DFT results

With r2SCAN, we obtain for Ti3W4 (space group I4mm, No. 107) a net spin moment of 0.34 μ_B/atom.
With r2SCAN, we obtain for N3Ta5W (space group Cm, No. 8) an atomic volume of 13.2 Å3/atom.